* InGa2AlP4 (Pmm2, #25): PBEsol+D3(BJ) (remark: doubtful: it includes the strain energy of another functional's geometry) formation energy from the elements -0.32 eV per atom
* HfTeHBr (R3m, #160): r²SCAN+D3(BJ)-ATM+SOC formation energy from the elements -1.11 eV per atom
* Cs2TlCl3 (Immm): r²SCAN formation energy from the elements -1.88 eV per atom
* BaLaCoO4 (I4mm, #107): PBEsol formation energy from the elements -2.41 eV per atom
* LaAlSn (P-6m2, #187): r²SCAN formation energy from the elements -0.68 eV per atom
* MgCd2Zn2Te5 (Imm2, #44): TM (remark: doubtful: it includes the strain energy of another functional's geometry) formation energy from the elements -0.42 eV per atom
* Pt3Se2S6 (P1): PBEsol formation energy from the elements -0.23 eV per atom
* Pt2Mo-type MoNi2: GAM formation energy from the elements 0.01 eV per atom